DFT results

Q: What does r2SCAN on r2SCAN+rVV10 geometries give for a surface Rh atom (bonded to 9 Rh, and to O of the adsorbate; 0.1 Å above the adsorbate-free surface's top heavy atom; one of 2 alike) beside intact adsorbed acetone on bare Rh(111) (coverage 1.01 per nm²)?
A: The ground-state q$_{Bader}$(Rh) is 0.14 e and the Bader charge on core-ionised Rh, counting the hole's positive charge is 0.01 e.

Task: estimate the one-shot HSE06 on r2SCAN+rVV10 orbitals and geometries result for a free-standing (011) film of 4 cation layers cut from polar orthorhombic (Pca21) Hf0.5Zr0.5O2 (polar axis c, Hf and Zr in alternate planes, with 1 × (OH⁻ added on the positive face and H⁺ added on the negative face) per 37 Å² cell) (remark: not checked against measurements; sensitive to the arrangement of H).
Answer: Δ(E$_{vac}$ − E$_{VBM}$) relative to the bare film (bulk VBM, mean of the two faces) 0.20 eV

Q: What does RPBE//rev-vdW-DF2 give for the AlH$_{2}$(acac)/Ru(0001) adsorption system (acac: acetylacetonate) (remark: the same calculation in rev-vdW-DF2 missed its lab check on binding energies)?
A: The harmonic free energy of adsorption at 10 Pa and 200 °C is -0.76 eV, the harmonic free energy of adsorption at 10 Pa and 300 °C is -0.47 eV and the harmonic free energy of adsorption at 10 Pa and 400 °C is -0.19 eV.

Q: What does r2SCAN meta-GGA give for Ga$_{12}$Lu$_{4}$Pd [Im$\bar{3}$m] (r²SCAN geometry)?
A: The average Fermi velocity is 7.37 ×10⁵ m/s.

Task: estimate the transition-state theory on optB88-vdW//r2SCAN+rVV10 result for the reaction OH* + iPrOH → OiPr* + H2O (iPrOH = isopropanol) on methylated amorphous SiO2 (a model of SiOCH), with 2.8 Si-CH3 and 1.4 OH per nm² (1.45 nm² cell, gas at 10 Pa) (remark: not checked against measurements; one patch of a glass that a learned potential made; the slab may have a lower form).
Answer: log10 of the desorption rate constant of the gaseous product in s⁻¹ at 250 °C 13.0

Q: What does HSE06-D3(BJ)//r2SCAN+rVV10 give for the reaction O-H* + InCp → O-In* + CpH (first ligand exchange) on β-Ga$_{2}$O$_{3}$(010), hydroxylated, terminal OH 5.8 nm⁻², bridging OH 5.8 nm⁻² (periodic surface cell, 1.37 nm²) (remark: not checked against measurements)?
A: The precursor-state adsorption energy before reaction (negative = bound) is -0.72 eV, the net reaction energy including product desorption, from separated reactants to separated products is -0.50 eV, the energy of reaction from isolated reactants to isolated products, at the best site identified is -0.56 eV, the reaction energy ΔE, separated reactants → adsorbed products (before desorption) is -0.96 eV and the desorption energy of the gas-phase product is 0.46 eV.

Task: estimate the r2SCAN+rVV10 result for the etch step H2O2(g) → H2O (near the surface, with no covalent bond to it) + O (on its neighbour Si and a further Si), with the surface's Si-Si parted (the first reaction of H2O2 near the Ge-Si back bond of (*Si)2(*SiH)GeH) on Si$_{0.5}$Ge$_{0.5}$(100) 2×1 with a single H bonded to each dimer atom (at a site where one Si atom starts bonded to Si at 2.35, Ge at 2.38, Ge at 2.40, Ge at 2.41 Å, 1.22 nm² cell) (remark: one random arrangement of the alloy).
Answer: ZPE correction to E$_{a}$ (from the adsorbed state) -0.06 eV, ZPVE correction to the saddle-point energy relative to isolated reactants -0.03 eV, zero-point correction to the adsorption energy before reaction 0.03 eV and ZPVE correction to ΔE$_{rxn}$ (product relative to separated reactants) 0.05 eV

Q: What does transition-state theory on r2SCAN+rVV10 give for Mo(CO)6 adsorbed on a full inhibitor layer of pyrrole (bound by pyrrole → C4H4N* + ½ H2; 4.7 per nm²), less one molecule per cell, on bare W(110) (1.48 nm² cell, gas at 10 Pa) (remark: not checked against measurements; with estimated vibrations)?
A: The lg θ$_{eq}$ for molecular adsorption at 250 °C, with no reactions considered is -6.1.

Q: What does B2GP-PLYP-D3(BJ)//ωB97X-D3(BJ) give for the gas-phase ion-pair formation e⁻ + Co(acac) → Co⁺ + acac⁻ + e⁻ (acac: acetylacetonato) (remark: not checked against measurements; spin-contaminated; an electronic state is unsure)?
A: The thermodynamic energy threshold E$_{thr}$ at 0 K is 7.88 eV.

Q: What does B3LYP-D4/C-PCM give for the first transition state in the aqueous cleavage of the Ge-Ge bond of GeH2(OH)-GeH3 (a cluster model of germanium) by OH⁻ (3 further explicit waters, etchant at 1 mol/L, associative path; at this point: Ge-O forms and H transfer)?
A: The Ge-Ge bond distance (bond to the leaving group) is 2.433 angstrom, the imaginary-mode frequency ν$_{i}$ (magnitude) is 761 cm-1, the interatomic distance r(Ge-O) for the developing bond is 2.398 angstrom and the angle θ between the incipient bond and the bond to the leaving group (LG) is 85 degrees.

Task: estimate the r2SCAN+rVV10 result for wurtzite GaN containing 16.7 at.% scandium relative to total cations ((0001) film, 0% biaxial strain, one Ga$_{40}$Sc$_{8}$N$_{48}$ SQS) (remark: not checked against measurements).
Answer: longitudinal sound velocity v$_{33}$^D 7.60 km s⁻¹

Q: What does r2SCAN meta-GGA give for Au$_{3}$In$_{3}$Sr [Pmmn] (r2SCAN-optimized geometry with lattice parameters a < b < c)?
A: The areal ballistic conductance for transport normal to the (001) plane is 0.346 ×10¹⁵ S/m², the areal ballistic conductance for transport normal to the (100) plane is 0.484 ×10¹⁵ S/m², the areal ballistic conductance for transport normal to the (010) plane is 0.410 ×10¹⁵ S/m², the areal ballistic conductance for transport normal to the (110) plane is 0.465 ×10¹⁵ S/m², the areal ballistic conductance for transport normal to the (101) plane is 0.460 ×10¹⁵ S/m² and the areal ballistic conductance for transport normal to the (011) plane is 0.385 ×10¹⁵ S/m².

Task: estimate the PBE0-D3(BJ) result for the gas-phase reaction GaH2Ph → GaH + C6H6 (remark: not checked against measurements).
Answer: single-step barrier height in enthalpy at 298 K 254.6 kJ/mol and one-step entropy change on activation at 298 K and 1 bar 16 J/(mol K)

Task: estimate the RPBE//rev-vdW-DF2 result for the decomposition of *N$_{2}$ to 2 *N over tetragonal MoSi$_{2}$(112) with silicon termination (remark: the surface itself rearranges).
Answer: E$_{a}$ from the adsorbed reactant 1.63 eV and TS energy vs. gas-phase reactant 1.69 eV

Task: estimate the optB88-vdW//rev-vdW-DF2 result for an adlayer of atomic F on Co/Si-terminated CoSi2(110) (1.21 nm² cell) (remark: not checked against measurements; the surface itself rearranges; lies above a mixture of thinner and denser layers in rev-vdW-DF2).
Answer: ΔE$_{f}$ per adsorbate at 7.4 nm^-2 vs. F$_{2}$(g), mean -3.81 eV

Task: estimate the r2SCAN-D4//ωB97X-D3(BJ) result for gaseous IrI3⁻ (doublet, anion of: iridium triiodide) (remark: a ground state's spin is unsure).
Answer: electronic spin-state splitting E$_{quartet}$ − E$_{doublet}$ 0.00 eV